hexagonal Lu5Si3C (P63/mcm, hexagonal), r2SCAN structure / HSE / G/A (ballistic) across (0001): 0.391 ×10¹⁵ S/m² / G/A (ballistic) across (10-10): 0.171 ×10¹⁵ S/m² / G/A (ballistic) across (11-20): 0.170 ×10¹⁵ S/m² / G/A (ballistic) across (10-11): 0.321 ×10¹⁵ S/m²